With ωB97X-D3(BJ), we obtain for gaseous SiH2FBr⁺ (doublet, cation of: bromofluorosilane) a largest F-Si-H angle of 115 degrees and a H-Si-H angle of 122 degrees.